First-principles data

reaction MoO2(acac)2* → MoO(acac)2* + O* on Mo(321) precovered with 5.4 CO per nm², 1.67 nm² cell, acac: acetylacetonate
functional: RPBE//rev-vdW-DF2
remark: the surface itself rearranges; the layer rearranges into a higher form than its reference, and a lower one may exist
activation energy (Ea) relative to the adsorbed reactant state: 0.29 eV
apparent activation energy relative to the gas-phase reactant: -0.88 eV